DFT results

crystal & method & remark & E$_{th}$ (thermochemical, 0 K) [eV] \\
\hline
process Al(O$_{2}$CH)$_{2}$(g) + e⁻ → Al(O$_{2}$CH)(g) + O$_{2}$CH⁺(g, rearranged) + 2e⁻ & PBE0-D3(BJ)//ωB97X-D3(BJ) & not checked against measurements & 11.48 \\
the gas-phase ion-pair formation e⁻ + Mg(CF3)Cl → MgCl⁺ + CF3⁻ + e⁻ & ωB97M-V//ωB97X-D3(BJ) & not checked against measurements & 8.70 \\
gas-phase electron-impact dissociative ionization RhI(CO)$_{2}$ + e⁻ → I⁺ + Rh(CO)$_{2}$ + 2e⁻ & CCSD(T)//ωB97X-D3(BJ) & not checked against measurements; includes a large, rough spin-orbit shift & 12.95 \\
gas-phase dissociative electron attachment e⁻ + AlH(iPr) → AlH + iPr⁻ & B2GP-PLYP-D3(BJ)//ωB97X-D3(BJ) & not checked against measurements & 1.88 \\
gas-phase dissociative electron attachment e⁻ + GaMe(SMe) → GaMe + SMe⁻ & r2SCAN-D4//ωB97X-D3(BJ) & not checked against measurements & 0.29 \\
the gas-phase dissociative ionization e⁻ + SiHMe(OEt)2 → SiHMe(OEt) + OEt⁺ (rearranged) + 2 e⁻ & ωB97M-V//ωB97X-D3(BJ) & not checked against measurements & 11.38 \\
gas-phase dissociative ionization e⁻ + AlMe2(OSiH3) → AlMe(OSiH3) + CH3⁺ + 2 e⁻ & B2GP-PLYP-D3(BJ)//ωB97X-D3(BJ) & not checked against measurements & 13.22 \\
the gas-phase dissociative electron attachment e⁻ + GeCp(OH) → Ge(OH)⁻ + Cp & PBE0-D3(BJ)//ωB97X-D3(BJ) & not checked against measurements & 2.15 \\
the gas-phase dissociative ionization e⁻ + Hf(OH)2 → Hf(OH)⁺ + OH + 2 e⁻ & r2SCAN-D4//ωB97X-D3(BJ) & not checked against measurements & 11.74 \\
gas-phase dissociative ionization e⁻ + HfCp2Cl2 → HfCpCl2 + Cp⁺ + 2 e⁻ & ωB97M-V//ωB97X-D3(BJ) & not checked against measurements & 12.33 \\
dissociative electron attachment to gas-phase WOF$_{2}$ yielding WOF⁻ + F & ωB97M-V//ωB97X-D3(BJ) & not checked against measurements; a ground state's spin is unsure & 4.28 \\
the gas-phase dissociative ionization e⁻ + MgMe(NH2) → Mg(NH2)⁺ + CH3 + 2 e⁻ & ωB97M-V//ωB97X-D3(BJ) & not checked against measurements & 9.85 \\